Calculations on Co replacing Cu (Co_Cu) in Pd7Cu [Fm-3m, no. 225] (1/4 substitution) with PBEsol (remark: doubtful) yield a density of states within about 0.4 eV of the Fermi level of 1.407 states/eV per atom and a net spin moment of the cell of 7.71 μB.